| crystal | system | functional | remark | Hf 4f7/2 core ionization energy (relative to the vacuum level of the surface with no adsorbate, calibrated using one experimental peak) [eV] |
|---|---|---|---|---|
| hydroxylated monoclinic HfO2(-111), with 2.3 terminal OH and 2.3 bridging OH per nm² | surface Hf atom (bonded to 6 O, and to Se of the adsorbate; 1.7 Å below the adsorbate-free surface's top heavy atom) beside reacted H2Se (split into HSe (on Hf) and H (on O)), coverage 0.76 per nm² | r2SCAN ΔSCF on r2SCAN+rVV10 geometries | its lab check passed, but had no case like this; its calibration, in a metal, may not carry over; other products may be lower; less sure for a transition metal in a compound | 21.29 |